copper molybdenum oxide CuMoO₄ (C2/m), (001) surface plane
functional: r2SCAN+U+rVV10
surface energy per unit area: 0.31 J m⁻²

L21 Fe₂VGa, (111) surface plane
functional: r2SCAN+rVV10
surface energy per unit area: 2.72 J m⁻²

nickel palladium silicide NiPd₃Si₄ (Pmc2₁), (121) surface plane, ISPIN = 1
functional: r2SCAN
surface energy per unit area: 1.39 J m⁻²

Bi2NiMn2O8 (C2/m), (100) surface
functional: r2SCAN+U+rVV10
surface energy per unit area: 0.55 J m⁻²

K5(CN2)2Br (I4/mmm), (101) surface
functional: r2SCAN+rVV10
remark: may be polar
surface energy per unit area: 0.56 J m⁻²

SrCa₂Ni₃Ir₃ intermetallic (P2), (102) surface plane, ISPIN = 1
functional: r2SCAN
surface energy per unit area: 1.45 J m⁻²

Ga15BiSb16 (I-43m), (321) surface
functional: r2SCAN+rVV10
remark: perhaps lowered by a distortion
surface energy per unit area: 0.71 J m⁻²

Cu3Ga2W2O12 (Pn-3), (100) surface
functional: r2SCAN+U
remark: may be polar
surface energy per unit area: 1.34 J m⁻²

bismuth aluminum oxide BiAlO₃ (Pcca), (010) surface plane
functional: r2SCAN
surface energy per unit area: 0.60 J m⁻²

sodium scandium sulfide NaScS₂ (R-3m), (10-14) surface plane
functional: r2SCAN
surface energy per unit area: 0.48 J m⁻²

Cu₂BeSiTe₄ (I-42m), (101) surface plane
functional: r2SCAN
surface energy per unit area: 0.39 J m⁻²

lanthanum titanium vanadium oxide La₂TiVO₆ (P2₁/c), (001) surface plane
functional: r2SCAN
surface energy per unit area: 1.29 J m⁻²

MnNi12Ga2Sb (I4/mmm), (110) surface
functional: r2SCAN
surface energy per unit area: 2.06 J m⁻²

cesium dysprosium telluride CsDyTe₂ (R-3m), (10-14) surface plane
functional: r2SCAN
surface energy per unit area: 0.26 J m⁻²

ordered MgTe₀.₂₅Se₀.₇₅ (P-43m), (211) surface plane
functional: r2SCAN+rVV10
surface energy per unit area: 0.77 J m⁻²

lithium copper molybdenum oxide Li₁₁CuMo₆O₂₄ (P1), (110) surface plane
functional: r2SCAN
surface energy per unit area: 0.38 J m⁻²